Crystal & System & Functional & Remark & Thermochemical threshold at 0 K [eV] \\
\hline
the gas-phase dissociative ionization e⁻ + IrI(CO)3 → IrI(CO)2⁺ + CO + 2 e⁻ & - & CCSD(T)//ωB97X-D3(BJ) & not checked against measurements & 10.52 \\
reaction FeF$_3$(g) + e⁻ → FeF$_2$⁺(g) + F(g) + 2e⁻ & - & ωB97M-V//ωB97X-D3(BJ) & not checked against measurements & 14.33 \\
gas-phase dissociative ionization e⁻ + Sn(OH)(Me-amd) → Sn(Me-amd)⁺ + OH + 2 e⁻ & Me-amd: N,N'-dimethylacetamidinato & r²SCAN-D4//ωB97X-D3(BJ) & not checked against measurements & 9.60 \\
gas-phase dissociative ionization e⁻ + AlMe2(OH) → AlMe2 + OH⁺ + 2 e⁻ & - & CCSD(T)//ωB97X-D3(BJ) & not checked against measurements & 18.59 \\
fragmentation of a free ClO molecule into the O⁻ anion and atomic chlorine upon electron capture & - & r²SCAN-D4//ωB97X-D3(BJ) & not checked against measurements & 1.46 \\
gas-phase dissociative ionization e⁻ + Mo(NtBu)H2 → MoH2 + NtBu⁺ (rearranged) + 2 e⁻ & - & CCSD(T)//ωB97X-D3(BJ) & not checked against measurements; some of this molecule's thresholds have a large triples correction & 10.90 \\
reaction WCl$_5$(AsH$_3$)(g) + e⁻ → WCl$_4$(AsH$_3$)⁺(g) + Cl(g) + 2e⁻ & - & ωB97M-V//ωB97X-D3(BJ) & not checked against measurements & 10.39 \\
gas-phase dissociative ionization e⁻ + HfF4(thf) → HfF4 + THF⁺ + 2 e⁻ & thf: tetrahydrofuran & r²SCAN-D4//ωB97X-D3(BJ) & not checked against measurements & 9.94 \\
gas-phase dissociative electron attachment e⁻ + BMe2I → BMeI⁻ + CH3 & - & ωB97M-V//ωB97X-D3(BJ) & not checked against measurements & 3.42 \\
the gas-phase dissociative ionization e⁻ + TaCl4(dmae) → TaCl4⁺ + dmae + 2 e⁻ & dmae: 2-dimethylaminoethoxo & PBE0-D3(BJ)//ωB97X-D3(BJ) & not checked against measurements & 11.83 \\
gas-phase dissociative electron attachment e⁻ + InEt → In + C2H5⁻ & - & CCSD(T)//ωB97X-D3(BJ) & not checked against measurements & 2.18 \\
gas-phase dissociative electron attachment e⁻ + Zr(CF3)(OMe)3 → Zr(OMe)3 + CF3⁻ & - & r²SCAN-D4//ωB97X-D3(BJ) & not checked against measurements & 1.52 \\